Simulation summary

formula	symmetry	functional	modulus of rigidity (G) [GPa]	Young's modulus of elasticity [GPa]
Ti₃Se₂S₄	P3m1	r2SCAN+D4	26	62
AlGeSe₃	R-3	r2SCAN+D4	21	53
InAu₂Ag₂	C2/c	r²SCAN	22	62
GaBe₂LiTe₄	I-42m	r²SCAN	26	65
RhV2S4	C2/m	r²SCAN	60	149
SnIn₂CdAs₄	I-42m	r²SCAN	27	70
MoZrN₂	Pnma	r²SCAN	161	407
Pb₃Au	I-42m	GGA-PBEsol	13	37